revTPSS run on orthorhombic LuAlSi [Cmcm, orthorhombic] finished: density of states within about 0.2 eV of the Fermi energy = 0.280 states/eV per atom